Calculated properties

PBEsol gives cubic silicon nitride a lattice constant a of 7.766 Å, a density of 3.979 g/cm³, a mean distance to the nearest neighbour of 1.811 Å and a mean distance from Si to its 4 nearest neighbours of 1.851 Å. In the lab, Si3N4 (Fd-3m) shows a = 7.8 Å (γ, powder, X-ray diffraction) and a density of 4.012 g/cm³ (γ (cubic spinel), polycrystal).
HSE06 predicts that the indium aluminum oxide InAlO3 (#161) has a calculated band gap of 3.9 eV.
PBE gives the tungsten chromium silicide WCrSi4 (#12) a calculated band gap of 0.0 eV.
PBE predicts that a (100) film of Pd2InSb (about 8 Å thick (on the ordered crystal's own axes)) has a density of states within about 0.2 eV of the Fermi level of 0.454 states/eV per atom.
PBEsol gives the (010) surface of tantalum niobium carbide Ta2NbC3 (#71) (8.9 Å film) a surface energy of 1.8 J/m².
PBE gives Si3GeC2 (Pm) a volume of 14 Å³ per atom.
PBE predicts that a neutral In monovacancy in indium antimonide (InSb) (32-atom cell, Sb-rich) (remark: doubtful: it includes the strain energy of another functional's geometry) has a formation energy of 1.0 eV.
PBE predicts that a neutral Zn monovacancy (site 1 of 2) in mercury zinc sulfide HgZn2S3 (#186) (36-atom cell) (remark: doubtful) has a net spin moment of the cell of 0.498 μB and a largest spin moment on one atom of 0.047 μB.